Relaxed structures from a DFT study of an N vacancy near the interface of pseudomorphic Al0.5Ga0.5N on GaN(0001)

They can include metastable forms and reference structures, such as a clean host or a free molecule. Learned potentials proposed many of the starting structures, and made any amorphous part.

A periodic cell (Al80Ga240N319, charge -1), relaxed in HSE06:
639
Lattice="12.7344 11.0283 0 -12.7344 11.0283 0 0 0 25.6158" pbc="T T T"
N -0.074 1.835 0.696
N 1.693 4.497 0.721
N -4.775 4.611 0.685
N -1.568 4.593 0.729
N 4.856 4.662 0.723
N 0.029 7.318 0.692
N -6.377 7.395 0.691
N -3.171 7.353 0.732
N 3.194 7.352 0.735
N 6.384 7.376 0.684
N -11.184 10.052 0.696
N -4.764 10.114 0.735
N -1.58 10.096 0.688
N 1.598 10.109 0.731
N 4.771 10.113 0.685
N 7.957 10.122 0.725
N 11.12 10.103 0.67
N -7.991 10.247 0.72
N -6.264 12.898 0.723
N -3.148 12.863 0.686
N 0.017 12.869 0.729
N 3.184 12.872 0.684
N 6.36 12.877 0.728
N 9.524 12.872 0.678
N -4.738 15.64 0.684
N -1.577 15.621 0.728
N 1.599 15.632 0.683
N 4.782 15.64 0.729
N -3.177 18.386 0.726
N -0.013 18.365 0.678
N 3.194 18.408 0.729
Ga -11.058 11.999 1.076
Ga -3.178 3.679 1.329
Ga 0.046 3.65 1.339
Ga 1.63 6.363 1.341
Ga -4.786 6.454 1.335
Ga -9.551 9.248 1.339
Ga 0.01 9.164 1.337
Ga 6.366 9.2 1.337
Ga 9.549 9.196 1.345
Ga -6.405 9.258 1.341
Ga -1.574 11.937 1.338
Ga 4.769 11.949 1.337
Ga 11.117 11.939 1.328
Ga 7.955 11.96 1.348
Ga -6.322 14.727 1.349
Ga -3.17 14.698 1.338
Ga 0.017 14.711 1.349
Ga 3.185 14.711 1.335
Ga 6.376 14.719 1.348
Ga -4.772 17.468 1.337
Ga -1.587 17.46 1.348
Ga 1.592 17.478 1.329
Ga 4.781 17.487 1.349
Ga -0.025 20.21 1.328
Ga 3.41 3.503 1.394
Ga -1.573 6.427 1.351
Ga 4.801 6.459 1.356
Ga -3.175 9.191 1.353
Ga 3.189 9.188 1.353
Ga 1.605 11.949 1.351
Ga -4.735 11.953 1.357
Ga -7.993 12.229 1.394
N -11.1 11.974 3.189
N -3.18 3.681 3.293
N 0.013 3.681 3.299
N -4.774 6.44 3.297
N -1.583 6.435 3.307
N 1.601 6.433 3.302
N 4.792 6.447 3.316
N -9.541 9.202 3.298
N -6.362 9.199 3.301
N -3.174 9.194 3.31
N 0.007 9.187 3.299
N 3.191 9.194 3.31
N 6.371 9.199 3.3
N 9.553 9.197 3.303
N -1.578 11.946 3.301
N 1.603 11.95 3.307
N 11.144 11.948 3.29
N -4.752 11.954 3.316
N 4.778 11.951 3.299
N 7.964 11.956 3.306
N -6.343 14.717 3.315
N -3.17 14.706 3.302
N 0.013 14.709 3.306
N 3.188 14.709 3.297
N 6.373 14.712 3.305
N -4.768 17.469 3.301
N -1.584 17.467 3.306
N 1.595 17.468 3.293
N 4.781 17.471 3.306
N -0.002 20.225 3.291
N 3.203 3.7 3.362
N -7.928 11.953 3.362
Ga 0.039 1.827 3.873
Ga -4.767 4.602 3.929
Ga -1.579 4.59 3.923
Ga 1.606 4.595 3.933
Ga 0.012 7.349 3.931
Ga -6.362 7.365 3.93
Ga -3.177 7.353 3.931
Ga 3.191 7.351 3.935
Ga 6.379 7.362 3.94
Ga -7.951 10.122 3.933
Ga -4.77 10.115 3.935
Ga -1.582 10.109 3.935
Ga 1.597 10.109 3.933
Ga 4.78 10.114 3.937
Ga 7.963 10.117 3.931
Ga 11.148 10.116 3.928
Ga -11.134 10.151 3.873
Ga -9.54 12.873 3.929
Ga -3.166 12.87 3.94
Ga 0.01 12.869 3.933
Ga 3.191 12.873 3.935
Ga 6.371 12.873 3.931
Ga 9.562 12.872 3.929
Ga -4.758 15.632 3.939
Ga -1.581 15.629 3.933
Ga 1.601 15.634 3.932
Ga 4.78 15.633 3.929
Ga -3.177 18.387 3.931
Ga 0.009 18.393 3.929
Ga 3.185 18.398 3.923
Ga 4.797 4.606 3.95
Ga -6.345 12.878 3.95
N 0.012 1.837 5.86
N -4.77 4.599 5.891
N -1.587 4.596 5.888
N 1.594 4.601 5.902
N 4.792 4.604 5.912
N -6.361 7.357 5.892
N -3.178 7.354 5.893
N 0.006 7.355 5.894
N 3.189 7.356 5.898
N 6.376 7.36 5.9
N -11.139 10.122 5.86
N -7.952 10.109 5.901
N -4.768 10.112 5.898
N -1.585 10.112 5.896
N 1.597 10.112 5.895
N 4.78 10.114 5.897
N 7.963 10.115 5.893
N 11.146 10.114 5.889
N -9.547 12.868 5.901
N -6.35 12.876 5.912
N -3.171 12.871 5.901
N 0.008 12.87 5.895
N 3.189 12.871 5.895
N 6.371 12.871 5.893
N 9.556 12.871 5.89
N -4.762 15.631 5.901
N -1.583 15.628 5.895
N 1.598 15.629 5.893
N 4.78 15.629 5.891
N -3.177 18.387 5.894
N 0.006 18.386 5.89
N 3.187 18.387 5.887
Ga -3.177 3.681 6.519
Ga 0.007 3.67 6.51
Ga 3.191 3.68 6.516
Ga -4.771 6.437 6.522
Ga -1.585 6.432 6.521
Ga 1.597 6.434 6.526
Ga 4.783 6.44 6.531
Ga -9.553 9.201 6.51
Ga -6.363 9.195 6.525
Ga -3.178 9.192 6.525
Ga 0.006 9.191 6.525
Ga 3.188 9.193 6.527
Ga 6.373 9.197 6.527
Ga 9.557 9.197 6.522
Ga -1.583 11.949 6.527
Ga 1.598 11.95 6.526
Ga -11.138 11.951 6.514
Ga -7.952 11.952 6.516
Ga -4.765 11.95 6.531
Ga 4.781 11.952 6.525
Ga 7.965 11.953 6.522
Ga 11.156 11.955 6.506
Ga -6.354 14.711 6.536
Ga -3.173 14.709 6.528
Ga 0.007 14.709 6.525
Ga 3.189 14.71 6.524
Ga 6.372 14.71 6.522
Ga -4.767 17.468 6.528
Ga -1.584 17.468 6.523
Ga 1.598 17.469 6.52
Ga 4.778 17.47 6.519
Ga 0.012 20.23 6.506
N -3.181 3.679 8.48
N 0.002 3.675 8.479
N 3.189 3.68 8.483
N -4.772 6.436 8.482
N -1.588 6.434 8.484
N 1.595 6.437 8.487
N 4.779 6.439 8.493
N -9.551 9.194 8.478
N -6.362 9.192 8.486
N -3.179 9.191 8.488
N 0.004 9.192 8.486
N 3.186 9.194 8.489
N 6.371 9.195 8.486
N 9.554 9.194 8.485
N -11.141 11.949 8.481
N -4.768 11.948 8.493
N -1.586 11.949 8.487
N 1.596 11.949 8.488
N -7.953 11.951 8.483
N 4.779 11.951 8.485
N 7.962 11.951 8.484
N 11.147 11.952 8.472
N -6.36 14.709 8.497
N -3.178 14.707 8.488
N 0.004 14.707 8.487
N 3.187 14.707 8.483
N 6.369 14.708 8.485
N -4.771 17.466 8.488
N -1.588 17.465 8.485
N 1.595 17.464 8.481
N 4.778 17.465 8.483
N 0.005 20.223 8.472
Ga 0.002 1.839 9.112
Ga -4.771 4.598 9.113
Ga -1.588 4.595 9.112
Ga 1.595 4.596 9.109
Ga 4.777 4.597 9.118
Ga -6.363 7.355 9.114
Ga -3.181 7.352 9.116
Ga 0.004 7.354 9.115
Ga 3.185 7.354 9.12
Ga 6.372 7.357 9.118
Ga -11.141 10.113 9.111
Ga -7.957 10.113 9.108
Ga -4.773 10.11 9.12
Ga -1.587 10.111 9.117
Ga 1.593 10.111 9.12
Ga 4.779 10.113 9.117
Ga 7.961 10.113 9.117
Ga 11.149 10.115 9.105
Ga -9.546 12.869 9.107
Ga -6.364 12.867 9.118
Ga -3.177 12.869 9.119
Ga 0.003 12.868 9.12
Ga 3.188 12.87 9.116
Ga 6.369 12.869 9.116
Ga 9.557 12.869 9.108
Ga -4.768 15.628 9.12
Ga -1.588 15.626 9.118
Ga 1.596 15.628 9.114
Ga 4.777 15.627 9.116
Ga -3.18 18.384 9.117
Ga 0.005 18.387 9.109
Ga 3.185 18.385 9.112
N -0.002 1.838 11.075
N -4.773 4.598 11.072
N -1.594 4.595 11.076
N 1.594 4.597 11.07
N 4.774 4.595 11.081
N -6.364 7.354 11.073
N -3.185 7.352 11.079
N 0.002 7.355 11.075
N 3.181 7.353 11.082
N 6.37 7.355 11.077
N -11.145 10.109 11.075
N -7.956 10.111 11.07
N -4.776 10.108 11.081
N -1.589 10.111 11.076
N 1.59 10.109 11.081
N 4.778 10.112 11.075
N 7.957 10.11 11.078
N 11.146 10.112 11.067
N -9.548 12.868 11.07
N -6.368 12.865 11.081
N -3.179 12.869 11.077
N -0.001 12.866 11.081
N 3.186 12.869 11.075
N 6.365 12.867 11.078
N 9.554 12.869 11.069
N -4.771 15.626 11.078
N -1.593 15.623 11.08
N 1.595 15.626 11.073
N 4.773 15.623 11.078
N -3.185 18.38 11.079
N 0.003 18.384 11.069
N 3.182 18.38 11.075
Ga -3.185 3.676 11.712
Ga 0.002 3.678 11.701
Ga 3.181 3.675 11.712
Ga -4.777 6.433 11.715
Ga -1.59 6.435 11.704
Ga 1.589 6.432 11.714
Ga 4.777 6.435 11.706
Ga -9.549 9.193 11.7
Ga -6.37 9.19 11.714
Ga -3.181 9.191 11.706
Ga -0.002 9.189 11.718
Ga 3.185 9.192 11.707
Ga 6.365 9.19 11.716
Ga 9.554 9.193 11.7
Ga -11.14 11.95 11.699
Ga -7.961 11.947 11.712
Ga -4.773 11.949 11.706
Ga -1.593 11.946 11.718
Ga 1.594 11.949 11.707
Ga 4.774 11.947 11.716
Ga 11.141 11.947 11.71
Ga 7.961 11.95 11.702
Ga -6.365 14.706 11.704
Ga -3.184 14.704 11.718
Ga 0.003 14.707 11.705
Ga 3.182 14.705 11.715
Ga 6.369 14.707 11.703
Ga -4.777 17.462 11.717
Ga -1.589 17.464 11.702
Ga 1.59 17.462 11.712
Ga 4.777 17.464 11.703
Ga -0.002 20.219 11.71
N -3.216 3.66 13.681
N 0.028 3.694 13.657
N 3.151 3.658 13.681
N -4.807 6.416 13.684
N 1.56 6.416 13.683
N -1.563 6.451 13.659
N 4.804 6.451 13.661
N -9.522 9.207 13.656
N -6.399 9.173 13.682
N -3.154 9.208 13.662
N -0.032 9.172 13.686
N 3.212 9.208 13.662
N 6.334 9.172 13.684
N 9.579 9.207 13.656
N -7.991 11.93 13.681
N -1.623 11.929 13.687
N 4.743 11.93 13.684
N 11.109 11.93 13.679
N -11.114 11.965 13.655
N -4.746 11.964 13.662
N 1.621 11.964 13.662
N 7.987 11.965 13.657
N -6.338 14.721 13.66
N -3.215 14.686 13.686
N 0.029 14.721 13.661
N 3.152 14.687 13.684
N 6.396 14.723 13.659
N -4.808 17.443 13.685
N 1.56 17.443 13.681
N -1.563 17.478 13.658
N 4.805 17.479 13.658
N -0.033 20.2 13.679
Ga 0 1.84 14.273
Al -4.779 4.595 14.264
Ga -1.592 4.597 14.276
Al 1.589 4.594 14.262
Ga 4.776 4.595 14.278
Al -6.37 7.352 14.265
Ga -3.183 7.353 14.28
Al -0.003 7.351 14.266
Ga 3.184 7.352 14.28
Al 6.363 7.351 14.266
Ga -11.142 10.11 14.273
Al -7.962 10.109 14.261
Ga -4.775 10.11 14.28
Al -1.595 10.107 14.268
Ga 1.592 10.11 14.281
Al 4.772 10.108 14.266
Ga 7.959 10.111 14.276
Al 11.138 10.108 14.259
Al -9.554 12.865 14.261
Ga -6.367 12.867 14.278
Al -3.187 12.864 14.268
Ga 0.001 12.867 14.28
Al 3.18 12.866 14.266
Ga 6.367 12.868 14.277
Al 9.546 12.866 14.261
Al -4.779 15.621 14.266
Ga -1.591 15.624 14.278
Al 1.589 15.622 14.264
Ga 4.776 15.625 14.278
Ga -3.183 18.381 14.276
Al -0.003 18.378 14.261
Ga 3.184 18.382 14.275
N 0.023 1.854 16.231
N -4.812 4.577 16.161
N -1.568 4.612 16.233
N 1.556 4.576 16.157
N 4.8 4.609 16.236
N -6.403 7.334 16.161
N -0.036 7.332 16.163
N 6.329 7.331 16.162
N -3.158 7.368 16.238
N 3.208 7.366 16.238
N -11.118 10.123 16.231
N -7.994 10.089 16.157
N -4.75 10.125 16.238
N -1.627 10.088 16.165
N 1.617 10.124 16.239
N 4.738 10.089 16.162
N 7.982 10.125 16.233
N 11.103 10.088 16.153
N -9.587 12.846 16.157
N -3.22 12.844 16.164
N 3.147 12.846 16.162
N 9.511 12.848 16.156
N -6.342 12.881 16.236
N 0.025 12.881 16.238
N 6.391 12.883 16.235
N -4.813 15.601 16.163
N -1.567 15.637 16.236
N 1.556 15.603 16.16
N 4.801 15.64 16.236
N -3.16 18.394 16.233
N -0.037 18.357 16.156
N 3.209 18.395 16.233
Ga -3.197 3.671 16.804
Al 0.001 3.681 16.796
Ga 3.17 3.669 16.803
Ga -4.789 6.428 16.808
Al -1.59 6.436 16.803
Ga 1.579 6.424 16.808
Al 4.776 6.432 16.805
Al -9.547 9.191 16.795
Ga -6.381 9.185 16.808
Al -3.183 9.192 16.805
Ga -0.013 9.182 16.81
Al 3.185 9.19 16.804
Ga 6.353 9.182 16.806
Al 9.55 9.191 16.796
Al -11.143 11.948 16.794
Ga -7.972 11.94 16.803
Al -4.776 11.949 16.805
Ga -1.605 11.94 16.809
Al 1.593 11.948 16.804
Ga 4.762 11.94 16.806
Al 7.958 11.949 16.798
Ga 11.125 11.94 16.796
Al -6.368 14.704 16.805
Ga -3.197 14.696 16.807
Al 0.002 14.705 16.802
Ga 3.171 14.698 16.806
Al 6.369 14.707 16.802
Ga -4.79 17.453 16.806
Al -1.591 17.461 16.798
Ga 1.579 17.455 16.803
Al 4.778 17.464 16.802
Ga -0.016 20.209 16.796
N 0.029 3.699 18.687
N 4.802 6.446 18.699
N -1.562 6.452 18.698
N -9.517 9.206 18.686
N -3.155 9.209 18.699
N 3.212 9.205 18.698
N 9.574 9.205 18.689
N -11.119 11.962 18.687
N -4.75 11.965 18.7
N 1.621 11.964 18.698
N 7.983 11.965 18.691
N -6.342 14.719 18.7
N 0.03 14.721 18.695
N 6.396 14.724 18.695
N -1.566 17.475 18.691
N 4.806 17.481 18.696
N -3.222 3.659 18.762
N 3.145 3.653 18.759
N -4.813 6.416 18.767
N 1.555 6.409 18.767
N -6.406 9.173 18.767
N -0.036 9.167 18.769
N 6.328 9.167 18.764
N -7.998 11.927 18.759
N -1.629 11.925 18.768
N 4.737 11.926 18.765
N 11.096 11.925 18.75
N -3.222 14.681 18.765
N 3.148 14.685 18.765
N -4.814 17.438 18.763
N 1.556 17.441 18.761
N -0.044 20.193 18.75
Ga -0.009 1.844 19.314
Al -4.787 4.593 19.337
Ga -1.588 4.599 19.336
Al 1.583 4.585 19.339
Ga 4.773 4.591 19.345
Al -0.008 7.343 19.341
Al 6.354 7.343 19.336
Al -6.379 7.352 19.34
Ga -3.18 7.356 19.341
Ga 3.185 7.351 19.342
Ga -11.143 10.101 19.314
Al -7.972 10.108 19.339
Ga -4.774 10.112 19.343
Al -1.602 10.102 19.34
Ga 1.595 10.11 19.34
Al 4.763 10.102 19.336
Ga 7.959 10.111 19.332
Al 11.127 10.102 19.323
Al -9.565 12.859 19.327
Ga -6.371 12.866 19.346
Al -3.197 12.859 19.338
Ga 0.003 12.868 19.338
Al 3.172 12.861 19.336
Ga 6.368 12.87 19.335
Al 9.534 12.862 19.329
Al -4.789 15.614 19.336
Ga -1.59 15.624 19.335
Al 1.581 15.619 19.335
Ga 4.779 15.629 19.337
Ga -3.183 18.381 19.332
Al -0.014 18.371 19.328
Ga 3.187 18.385 19.335
N -4.817 4.579 21.228
N 1.558 4.561 21.232
N -6.409 7.34 21.233
N -0.034 7.322 21.234
N 6.323 7.324 21.226
N -8.005 10.098 21.231
N -1.63 10.083 21.231
N 4.732 10.085 21.227
N 11.093 10.083 21.211
N -9.606 12.835 21.213
N -3.226 12.84 21.229
N 3.142 12.845 21.227
N 9.499 12.848 21.218
N -4.818 15.596 21.226
N 1.552 15.601 21.226
N -0.045 18.349 21.217
N 0 1.859 21.262
N -1.567 4.612 21.295
N 4.79 4.598 21.306
N -3.157 7.369 21.301
N 3.206 7.362 21.301
N -11.126 10.101 21.261
N -4.753 10.124 21.302
N 1.617 10.122 21.3
N 7.978 10.124 21.291
N -6.355 12.876 21.306
N 0.026 12.88 21.298
N 6.387 12.885 21.294
N -1.568 15.634 21.294
N 4.801 15.643 21.297
N -3.162 18.392 21.291
N 3.209 18.397 21.294
Al -11.177 11.929 21.802
Ga 3.163 3.639 21.895
Ga -3.2 3.67 21.866
Al 0 3.673 21.866
Ga -4.793 6.433 21.872
Al -1.59 6.432 21.873
Ga 1.58 6.408 21.883
Al 4.772 6.425 21.873
Al -9.554 9.195 21.866
Ga -6.394 9.195 21.883
Al -3.185 9.192 21.874
Ga -0.013 9.175 21.873
Al 3.183 9.185 21.872
Ga 6.349 9.178 21.866
Al 9.545 9.188 21.861
Ga -8.001 11.948 21.895
Al -4.782 11.948 21.874
Ga -1.607 11.936 21.87
Al 1.593 11.946 21.87
Ga 4.758 11.938 21.867
Al 7.953 11.949 21.864
Ga 11.115 11.937 21.852
Al -6.37 14.701 21.875
Ga -3.2 14.692 21.868
Al 0.001 14.705 21.868
Ga 3.17 14.699 21.867
Al 6.367 14.709 21.869
Ga -4.793 17.449 21.867
Al -1.595 17.458 21.864
Ga 1.576 17.456 21.865
Al 4.775 17.469 21.871
Ga -0.025 20.204 21.852
N -11.212 11.909 23.654
N -3.224 3.66 23.823
N 0.035 3.69 23.758
N -4.818 6.426 23.83
N -1.557 6.45 23.766
N 1.565 6.38 23.843
N 4.806 6.442 23.762
N -9.522 9.219 23.758
N -6.424 9.195 23.842
N -3.153 9.211 23.767
N -0.031 9.156 23.831
N 3.215 9.201 23.765
N 6.324 9.166 23.821
N 9.567 9.203 23.753
N -1.625 11.92 23.826
N 4.735 11.926 23.824
N 11.068 11.917 23.802
N -4.748 11.968 23.763
N 1.626 11.963 23.763
N 7.976 11.967 23.756
N -6.33 14.724 23.761
N -3.218 14.678 23.824
N 0.036 14.722 23.762
N 3.149 14.687 23.824
N 6.399 14.73 23.763
N -4.814 17.438 23.822
N 1.555 17.444 23.822
N -1.567 17.471 23.757
N 4.807 17.49 23.764
N -0.067 20.176 23.802
N 3.146 3.595 23.864
N -8.047 11.956 23.864
Ga -0.036 1.826 24.371
Al 1.607 4.546 24.442
Al -4.782 4.602 24.402
Ga -1.581 4.591 24.396
Ga 4.779 4.579 24.408
Al 0.007 7.329 24.41
Ga 3.19 7.341 24.401
Al 6.359 7.344 24.403
Al -6.381 7.372 24.41
Ga -3.177 7.355 24.397
Ga -11.173 10.088 24.371
Al -7.993 10.148 24.442
Ga -4.777 10.119 24.402
Al -1.593 10.099 24.405
Ga 1.597 10.106 24.395
Al 4.766 10.104 24.402
Ga 7.954 10.112 24.389
Al 11.12 10.101 24.388
Ga -6.376 12.874 24.409
Al -3.189 12.858 24.405
Ga 0.005 12.867 24.393
Al 3.177 12.865 24.401
Ga 6.364 12.873 24.392
Al 9.528 12.864 24.397
Al -4.778 15.618 24.404
Ga -1.589 15.621 24.393
Al 1.588 15.625 24.401
Ga 4.779 15.636 24.394
Ga -3.185 18.38 24.39
Al -0.017 18.37 24.397
Ga 3.185 18.397 24.395
Al -9.714 12.772 24.451
